{"compound": "TaW", "space_group": "Fd-3m", "system": "(311) slab, film thickness 7.7 Å", "method": "GAM", "density of states within about 0.2 eV of the Fermi level [states/eV per atom]": 1.047}
{"compound": "Nb3Mo2Ru", "system": "(010) film, thickness ≈ 14 Å, indexed as {110} in the underlying cubic cell, Pt substituted for the outermost Ru", "method": "rev-vdW-DF2", "remark": "doubtful", "density of states within about 0.2 eV of the Fermi level [states/eV per atom]": 0.729}
{"compound": "Ti2VSi3", "space_group": "Amm2", "system": "(010) slab, film thickness 7.5 Å", "method": "BLYP", "density of states within about 0.2 eV of the Fermi level [states/eV per atom]": 0.719}
{"compound": "K2CuO2", "space_group": "I4/mmm", "system": "(110) surface, 10.9 Å film", "method": "PBEsol+U", "density of states within about 0.2 eV of the Fermi level [states/eV per atom]": 0.559, "spin polarisation near the Fermi level [%]": -99.54, "largest spin moment on one atom [μB]": 0.390}
{"compound": "ZrTa2NbN4", "space_group": "P-6m2", "method": "DFT-HSE06", "density of states within about 0.2 eV of the Fermi level [states/eV per atom]": 0.169}
{"compound": "W2Pt4Ni3", "space_group": "C2/m", "method": "WC", "density of states within about 0.2 eV of the Fermi level [states/eV per atom]": 0.469}
{"compound": "Ti2Au", "space_group": "I4/mmm", "system": "(001) slab, film thickness 11.1 Å", "method": "HSE03", "density of states within about 0.2 eV of the Fermi level [states/eV per atom]": 1.365}
{"compound": "IrRhCo2", "space_group": "I-4m2", "method": "MGGAC", "density of states within about 0.2 eV of the Fermi level [states/eV per atom]": 1.023, "mean Fermi velocity [10⁵ m/s]": 2.832, "spin polarisation near the Fermi level [%]": -7.41, "largest spin moment on one atom [μB]": 2.131}
{"compound": "Ti4VPd3", "space_group": "P4/mmm", "system": "(110) surface, 10.2 Å film", "method": "DFT-PBEsol", "density of states within about 0.2 eV of the Fermi level [states/eV per atom]": 1.290, "spin polarisation near the Fermi level [%]": 6.51, "largest spin moment on one atom [μB]": 0.976}
{"compound": "triclinic iridium ditelluride", "space_group": "P-1", "system": "(001) slab, film thickness 8.5 Å", "method": "HISS", "density of states within about 0.2 eV of the Fermi level [states/eV per atom]": 0.560}
{"compound": "MgRuNiGa", "space_group": "F-43m", "system": "(110) slab, film thickness 6.3 Å", "method": "r2SCAN+rVV10", "density of states within about 0.2 eV of the Fermi level [states/eV per atom]": 0.782}
{"compound": "Zr5Cu2Al", "space_group": "I4/mmm", "system": "(100) slab, film thickness 8.6 Å", "method": "DFT-PBEsol", "density of states within about 0.2 eV of the Fermi level [states/eV per atom]": 1.151}
{"compound": "Y2RuF2", "space_group": "I4/mmm", "system": "(100) slab, film thickness 5.2 Å", "method": "DFT-r2SCAN", "density of states within about 0.2 eV of the Fermi level [states/eV per atom]": 0.817}
{"compound": "CuSe2", "system": "(10-10) film, about 10 Å thick, with Te for the outermost Se", "method": "DFT-r2SCAN", "density of states within about 0.2 eV of the Fermi level [states/eV per atom]": 0.485}
{"compound": "SrPdAl3", "space_group": "I4mm", "method": "optB86b-vdW", "density of states within about 0.2 eV of the Fermi level [states/eV per atom]": 0.456}
{"compound": "Ag3Al", "system": "(11-20) film, t ≈ 9 Å, outermost Ag atoms replaced with Zn", "method": "DFT-PBEsol", "remark": "doubtful", "density of states within about 0.2 eV of the Fermi level [states/eV per atom]": 0.209}
{"compound": "Pt2Te", "space_group": "P63/mmc", "method": "WC", "density of states within about 0.2 eV of the Fermi level [states/eV per atom]": 0.483}
{"compound": "chromium diphosphide", "system": "(100) film, t ≈ 7 Å, outermost Cr atoms replaced with W", "method": "DFT-PBEsol", "density of states within about 0.2 eV of the Fermi level [states/eV per atom]": 0.553}
{"compound": "CaAu2GaAl", "space_group": "I-4m2", "method": "r2SCAN+SOC", "density of states within about 0.2 eV of the Fermi level [states/eV per atom]": 0.439}
{"compound": "Ni2AuAgSn4", "space_group": "C2/m", "system": "(010) slab, film thickness 8.2 Å", "method": "DFT-r2SCAN", "density of states within about 0.2 eV of the Fermi level [states/eV per atom]": 0.626}
{"compound": "Ni5Si", "space_group": "Cmmm", "system": "(010) slab, film thickness 20.4 Å", "method": "DFT-HSE06", "density of states within about 0.2 eV of the Fermi level [states/eV per atom]": 0.319, "spin polarisation near the Fermi level [%]": -1.91, "largest spin moment on one atom [μB]": 0.776}
{"compound": "SrAu2Ga2Sn", "space_group": "P-3m1", "method": "v2-sregTM", "density of states within about 0.2 eV of the Fermi level [states/eV per atom]": 0.366}
{"compound": "NbMoS2Se2", "space_group": "Cm", "method": "rev-vdW-DF2", "density of states within about 0.2 eV of the Fermi level [states/eV per atom]": 0.577}
{"compound": "TiCuSb", "space_group": "I4/mmm", "system": "(100) slab, film thickness 11.6 Å", "method": "DFT-PBEsol", "density of states within about 0.2 eV of the Fermi level [states/eV per atom]": 0.631}